1. AmCl3 (space group P63/m), (0001) surface, 8.2 Å film: PBEsol+SOC (remark: doubtful) electron work function 5.8 eV
2. LaZr2Sn (space group Cmcm), (001) surface, 6.6 Å film: r²SCAN electron work function 3.4 eV
3. orthorhombic Cu₂Al (001) surface (space group Cmcm, #63), t_film = 8.5 Å: r²SCAN electron work function 4.8 eV
4. rhombohedral La₂Zr₃Zn₂ (11-20) surface (space group R3m, #160), t_film = 12.7 Å: GGA-PBEsol electron work function 3.4 eV
5. orthorhombic Ir₂Pt (010) surface (space group Cmcm, #63), t_film = 11.6 Å: GGA-PBEsol electron work function 5.7 eV
6. HfTi2Sb (space group Cmcm), (001) surface, 7.8 Å film: MS1 electron work function 3.9 eV
7. Ti4Co5Ag (space group P4/mmm), (110) surface, 4.2 Å film: HSE electron work function 4.1 eV
8. orthorhombic AuSn (001) surface (space group Pnma, #62), t_film = 8.3 Å: HSE electron work function 4.4 eV
9. orthorhombic Au₆Ag₂Ge (110) surface (space group Cmmm, #65), t_film = 13.8 Å: HSE electron work function 4.8 eV
10. tetragonal SrMgAu₅ (100) surface (space group I-4m2, #119), t_film = 10.7 Å: GGA-PBEsol electron work function 4.4 eV
11. TaGa₂Al, (100)-oriented slab, thickness ≈ 11 Å, indexed as {110} in the underlying tetragonal cell, In substituted for the outermost Al: GGA-PBEsol electron work function 4.3 eV
12. LaTiGe (space group P4/nmm), (100) surface, 8.2 Å film: HSE12s (remark: doubtful) electron work function 2.8 eV
13. monoclinic MoRuNi (010) surface (space group P2₁/m, #11), t_film = 4.2 Å: r²SCAN+rVV10 electron work function 4.8 eV
14. tetragonal U₂RuC₂ (001) surface (space group I4/mmm, #139), t_film = 6.2 Å: DFT-LDA electron work function 3.5 eV
15. orthorhombic ScPdCu (100) surface (space group Cmcm, #63), t_film = 8.5 Å: r²SCAN+D3(BJ)-ATM electron work function 4.1 eV
16. orthorhombic Zr₂Zn₃ (001) surface (space group Cmcm, #63), t_film = 6.3 Å: r²SCAN electron work function 4.1 eV
17. trigonal TaCrN (10-10) surface (space group P31m, #157), t_film = 17.5 Å: r²SCAN+rVV10 (remark: doubtful: a missing or small moment may come from starting with too little spin, or none) electron work function 4.2 eV
18. tetragonal CoPt₅Cu₄ (110) surface (space group P4/mmm, #123), t_film = 7.7 Å: HSE electron work function 5.1 eV
19. monoclinic Sc₈AgGa₂ (110) surface (space group C2/m, #12), t_film = 13.3 Å: HSE12 electron work function 3.3 eV
20. tetragonal TiFePt₂ (100) surface (space group I4/mmm, #139), t_film = 5.8 Å: GGA-PBEsol (remark: doubtful) electron work function 4.7 eV
21. LaSc5Al4 (space group P4/mmm), (101) surface, 13.2 Å film: HSE electron work function 3.6 eV
22. CaMgAu2 (space group R-3m), (11-20) surface, 9.3 Å film: GGA-PBEsol electron work function 3.7 eV
23. Mo2Ni (space group I4/mcm), (101) surface, 3.7 Å film: DFT-LDA electron work function 4.7 eV
24. Hf4CuZn (space group P4/mmm), (110) surface, 8.9 Å film: GGA-PBEsol electron work function 4.2 eV